Computed values

PBEsol run on 3-atom Bi cluster on Ru(0001) covered by a full monolayer of H in fcc hollow sites, most stable configuration found, no reaction with the surface (remark: the same calculation in r2SCAN+rVV10 missed its lab check) finished: cohesive energy per atom of the adsorbed cluster, including its bonding to the surface, vs. free atoms (positive = bound) = 3.30 eV
HSE06+D3(BJ)//r2SCAN+rVV10 run on supported Au_6 cluster on NH2- and NH-covered β-Si3N4(10-10) (4.5 and 4.5 per nm², respectively), most stable configuration found, no reaction with the surface (remark: the same calculation in r2SCAN+rVV10 missed its lab check) finished: cohesive energy per atom of the adsorbed cluster, including its bonding to the surface, vs. free atoms (positive = bound) = 2.54 eV, dissociation energy into adsorbed 4-atom and 2-atom clusters = 0.25 eV
rev-vdW-DF2 run on a 4-atom Nb cluster on bare monoclinic HfO2(-111), lowest form found, unreacted with the surface (remark: the same calculation in r2SCAN+rVV10 missed its lab check; the program warned about an electronic state) finished: cohesive energy per atom of the adsorbed cluster, including its bonding to the surface, vs. free atoms (positive = bound) = 5.27 eV
rev-vdW-DF2 run on a 6-atom Sn cluster on monolayer WS2, lowest form found, unreacted with the surface (remark: the same calculation in r2SCAN+rVV10 missed its lab check; the program warned about an electronic state) finished: cohesive energy per atom of the adsorbed cluster, including its bonding to the surface, vs. free atoms (positive = bound) = 2.77 eV
PBEsol run on Nb_4 cluster on the bare TiN(111) surface with Ti as the outermost layer, most stable configuration found, no reaction with the surface (remark: the same calculation in r2SCAN+rVV10 missed its lab check; includes a change of the slab's own moment; the program warned about an electronic state; the slab's magnetism may be an artefact) finished: cohesive energy per atom of the adsorbed cluster, including its bonding to the surface, vs. free atoms (positive = bound) = 6.93 eV
r2SCAN+rVV10 run on Co_n cluster (n = 3) on Si(100)-(2×1) precovered with one OH + H pair per dimer, all OH on a single side of the dimer row, putative ground state, reactive adsorption included (remark: this method missed its lab check; may include a change of the surface itself; an atom lies within the surface; the lowest form lies wholly beneath the top layer; it reacts with the surface, and a lower structure may well be missing) finished: cohesive energy per atom of the adsorbed cluster, including its bonding to the surface, vs. free atoms (positive = bound) = 3.70 eV